{"formula": "V4S5Se2Te", "sg": "P3m1", "xc": "rev-vdW-DF2", "formation energy [eV/atom]": -0.85}
{"formula": "Ir8Ge", "sg": "I4/mmm, tetragonal", "case": "biaxially strained by +3% in the (110) plane, cell otherwise fixed", "xc": "r2SCAN meta-GGA", "mean distance to the nearest neighbour [Å]": 2.691, "shortest distance from Ge to its first shell of neighbours [Å]": 2.715, "longest distance from Ge to its first shell of neighbours [Å]": 2.898}
{"formula": "MgGeO3", "sg": "R3, rhombohedral", "case": "ordered, space group R3, 88% unlike pairs", "xc": "SevenNet-0 (machine-learned potential)", "shear modulus (Hill average) [GPa]": 87.92, "Young's modulus (Hill average) [GPa]": 224.8, "highest zone-centre vibration of the computed cell [cm⁻¹]": 711.8, "energy relative to the R-3 order with 25% unlike pairs [meV/atom]": 78.66, "Poisson's ratio (Hill average)": 0.279, "longitudinal speed of sound in a polycrystal [km/s]": 7.682, "measured": "MgGeO3 (ilmenite structure, R-3): longitudinal speed of sound 7.97 km/s (polycrystal)"}
{"formula": "K2CaTiSe4", "sg": "P-1, triclinic", "case": "P-1 ordering", "xc": "r2SCAN meta-GGA", "volume [Å³/atom]": 26.8}
{"formula": "Cu3Sn", "sg": "I4/mmm, tetragonal", "xc": "mBEEF", "formation energy [eV/atom]": 0.00, "measured": "Cu3Sn (phase not stated): formation enthalpy -8 kcal/mol, or -0.0867 eV/atom"}
{"formula": "ferroelectric LiNbO3", "xc": "RS-DDH", "calculated band gap [eV]": 5.16, "measured": "optical gap 3.9 eV (single crystal)"}
{"formula": "C12H30I4N2", "sg": "C2/m, monoclinic", "case": "pressure: 1.5 GPa", "xc": "DFT (PBEsol)", "static dielectric constant": 6.9}
{"formula": "TiMoWO9", "sg": "P4mm, tetragonal", "xc": "r2SCAN meta-GGA", "volume [Å³/atom]": 14.1}
{"formula": "Sb4SSe5", "sg": "C2/m", "xc": "TPSS", "density of states within about 0.2 eV of the Fermi level [states/eV per atom]": 0.120}
{"formula": "Pb2Zn2STe3", "sg": "R3m, rhombohedral", "xc": "r2SCAN meta-GGA", "calculated band gap [eV]": 0.67}
{"formula": "CaPbCu4O6", "sg": "P21/m, monoclinic", "xc": "r2SCAN meta-GGA", "Poisson's ratio (Hill average)": 0.342, "longitudinal speed of sound in a polycrystal [km/s]": 3.986, "transverse speed of sound in a polycrystal [km/s]": 1.952, "elastic Debye temperature [K]": 276.4}
{"formula": "ZrTe5", "sg": "Cmcm, orthorhombic", "case": "uniaxially strained by +0.75% along [001]", "xc": "SCAN+rVV10", "volume [Å³/atom]": 33.8}
{"formula": "Mg6Rh2Pt", "sg": "P-3m1, trigonal", "xc": "PBEsol+DMFT", "largest lasting moment of a d shell in the paramagnet [μB]": 0.000, "largest instantaneous moment of a d shell [μB]": 0.940, "mass enhancement of the quasiparticles": 1.035}
{"formula": "ZrIrCo4", "sg": "F-43m", "case": "+1.5% uniaxial strain along [001]", "xc": "DFT (PBEsol)", "volume [Å³/atom]": 12.5}
{"formula": "RuNiAl", "sg": "P3m1, trigonal", "xc": "r2SCAN meta-GGA", "remark": "doubtful", "lowest optical phonon at the zone centre (negative if imaginary) [cm⁻¹]": 73.70}
{"formula": "NaMgSbI6", "sg": "P312, trigonal", "xc": "SevenNet-l3i5+D3(BJ) (machine-learned potential)", "remark": "without LO-TO splitting", "highest zone-center phonon [cm-1]": 200}
{"formula": "Hf4Ta4MnRu7", "sg": "P-43m", "xc": "SevenNet-l3i5 (machine-learned potential)", "volume [Å³/atom]": 16.4}
{"formula": "CrIr2Ni9", "sg": "P4/mmm", "case": "on the lattice of CrFe2Ni9", "xc": "r2SCAN meta-GGA", "density of states within about 0.4 eV of the Fermi level [states/eV per atom]": 1.182, "spin polarisation near the Fermi level [%]": -27.99, "shear modulus (Hill average) [GPa]": 118.9, "Young's modulus (Hill average) [GPa]": 311.6, "elastic constant C11 [GPa]": 365.4, "elastic constant C12 [GPa]": 221.8}
{"formula": "FePd2Se2", "sg": "Ibam, orthorhombic", "case": "uniaxially strained by -0.8% along [010]", "xc": "r2SCAN meta-GGA", "density of states within about 0.2 eV of the Fermi level [states/eV per atom]": 0.550, "spin polarisation near the Fermi level [%]": 4.93, "largest spin moment on one atom [μB]": 2.807}
{"formula": "MoAlO2", "sg": "R-3m, rhombohedral", "case": "pressure: 12 GPa", "xc": "DFT (PBEsol)", "volume [Å³/atom]": 10.3}
{"formula": "Ti3Sn", "sg": "Pm-3m, cubic", "case": "+2.4% isotropic strain within the (110) plane", "xc": "r2SCAN meta-GGA", "density [g/cm³]": 5.872, "mean distance to the nearest neighbour [Å]": 2.899, "shortest distance from Sn to its first shell of neighbours [Å]": 2.899, "longest distance from Sn to its first shell of neighbours [Å]": 3.008, "strain normal to the (110) plane [%]": -1.328, "measured": "unstrained Ti3Sn (P63/mmc): density 6 g/cm³"}
{"formula": "Ti3NbC2N2", "sg": "R-3m", "xc": "r2SCAN meta-GGA", "formation energy [eV/atom]": -1.44}
{"formula": "Sb4S2SeTe3", "sg": "Imm2, orthorhombic", "xc": "MACE-MPA-0 (machine-learned potential)", "lowest optical phonon at the zone centre (negative if imaginary) [cm⁻¹]": -111.7}
{"formula": "Hf2NbIn", "sg": "Cmcm, orthorhombic", "xc": "r2SCAN meta-GGA", "formation energy [eV/atom]": -0.16}
{"formula": "Mg7MnO8", "sg": "P4/mmm", "xc": "mBJ", "largest spin moment on one atom [μB]": 4.494, "median energy of the optical transitions [eV]": 13.46}
{"formula": "GeSeTe", "case": "sheet, -0.5% biaxial strain in its plane", "xc": "HSE12s", "work function [eV]": 5.35}
{"formula": "WMo5N3", "sg": "P3m1", "case": "+3% biaxial strain in the (0001) plane", "xc": "r2SCAN meta-GGA", "strain normal to the (0001) plane [%]": -2.720}
{"formula": "RhPt2Cu4Ni", "sg": "I4/mmm, tetragonal", "case": "-1.5% isotropic strain within the (001) plane", "xc": "HISS+SOC", "calculated band gap [eV]": 0.00}
{"formula": "COSe", "sg": "R3m", "case": "on the lattice of COS", "xc": "HSE06+D3(BJ)", "calculated smallest direct gap [eV]": 5.163, "shear modulus (Hill average) [GPa]": 5.63, "Young's modulus (Hill average) [GPa]": 14.32, "elastic constant C11 [GPa]": 15.14, "elastic constant C12 [GPa]": 6.22, "elastic constant C13 [GPa]": 2.61}
{"formula": "Hf2Re3Fe", "sg": "R-3m, rhombohedral", "xc": "SevenNet-l3i5 (machine-learned potential)", "bulk modulus [GPa]": 223}
{"formula": "Ta5C3P2", "sg": "R-3m", "xc": "HSE06 hybrid DFT", "volume [Å³/atom]": 12.8}
{"formula": "CaPb2Hf3O9", "sg": "Cmmm, orthorhombic", "xc": "SOGGA11-X", "calculated band gap [eV]": 6.25}